Compound & Case & Theory & Remark & E$_{bind}$ to an adjacent Ta vacancy (> 0 for attraction) [eV] & Energy barrier for hopping into an adjacent Ta vacancy [eV] \\
\hline
substitutional vanadium on an tantalum site in a-Ir$_{45}$Ta$_{55}$ & average over sites & PBEsol on r2SCAN geometries & not checked against measurements; a learned potential made the glass; only 2 sites gave a value; sites were chosen for an easy hop of the host's atom & -0.65 & 0.73 \\